Simulation summary

According to PET-OMat-S (machine-learned potential), neutral Ni on the Al site in Al₂CuIr₂NiTi₂ (P4̄m2, no. 115) (vs. pure elements, 32 atoms/cell) has a defect formation energy of 1.39 eV.